Computed values

crystal; space group; functional; result
O₈SnW₂; P2/c, No. 13; r2SCAN; "hole effective mass along b 4.8 m_0; hole effective mass at 11° from [10−1] 7.4 m_0; m* of holes at 30° from the normal to (100) 12 m_0"
Y8Ge3Te4Se; R-3m; r2SCAN+rVV10; "width of the photon-energy range with hyperbolic dispersion 0.00 eV; average imaginary part of the interband relative permittivity (800–2500 nm) 3.5"
Mo₃Nb₄Re; Pmmm, No. 47; r2SCAN; DOS at EF 0.53 per eV per atom
LaP₂Rh₂; P4/nmm, No. 129; r2SCAN; "electric field gradient Vzz at La -1.19 ×10²¹ V/m²; (Vxx − Vyy)/Vzz at the La site 0.00; La NQCC (absolute value) 5.92 MHz; highest ν_NQR(La) 1.27 MHz"